DFT results

According to HSE06 hybrid DFT, NaCaInF₆ [P3] has a lattice parameter a of 5.927 angstrom, a unit-cell edge length c of 3.480 angstrom, a ρ_calc of 4.578 g/cc, a mean nearest-neighbour distance of 2.256 angstrom and a mean separation ⟨d⟩ between sodium and its 6 closest neighbors of 2.307 angstrom.
At the DFT (PBEsol) level, a Pt_{Ni} center in RuCoNi [I4mm] (1 of 9 replaced) shows a lattice parameter a of 2.557 angstrom, a unit-cell edge length c of 10.61 angstrom, an average distance from the dopant site to its 12 nearest neighbors of 2.577 angstrom and a relative change in mean atomic volume of 1.688 %.
According to r2SCAN+D3(BJ), Br substituting for Te (site 8 of 8) in TiHf2NbTe8 [P1] (1 in 16) has a lattice parameter a of 3.831 angstrom, a cell parameter along the b axis of 6.654 angstrom, a unit-cell edge length c of 13.96 angstrom, an average distance from the dopant site to its 3 nearest neighbors of 2.778 angstrom and a relative change in mean atomic volume of -0.402 %.
According to r2SCAN meta-GGA, a Bi_{Ge} center in ZrGeSiN₄ [I2₁2₁2₁] (1 of 4 replaced) has a lattice parameter a of 6.478 angstrom, a cell parameter along the b axis of 6.904 angstrom, a unit-cell edge length c of 7.573 angstrom, an average distance from the dopant site to its 4 nearest neighbors of 2.220 angstrom and a relative change in mean atomic volume of 8.059 %.